Crystal & Case & Method & Remark & Result \\
\hline
clean Ru(0001) surface & surface Ru atom (bonded to 2 H and 9 Ru; level with the adsorbate-free surface's top heavy atom; one of 2 alike) beside reacted trisilylamine (split into H6NSi3 (on Ru) and 3 × H (on Ru)), adsorbate coverage of 0.99 per nm² & PBEsol ΔSCF on r2SCAN+rVV10 geometries & its lab check passed, but had no case like this; other products may be lower & Ru 3d5/2 binding energy (referenced to the Fermi level, calibrated to one measured line) 279.73 eV; Ru 3d5/2 CLS relative to the substrate component -0.26 eV \\
clean (110) surface of RuAl & surface Ru atom (bonded to 6 Al and 4 Ru, and to Cl of the adsorbate; level with the adsorbate-free surface's top heavy atom; one of 4 alike) beside reacted PCl3 (split into P (on Al and Ru) and 3 × Cl (on Al and Ru)), adsorbate coverage of 1.00 per nm² & PBEsol ΔSCF on r2SCAN+rVV10 geometries & its lab check passed, but had no case like this; its calibration, in a metal, may not carry over; other products may be lower & Ru 3d5/2 binding energy (referenced to the Fermi level, calibrated to one measured line) 278.68 eV \\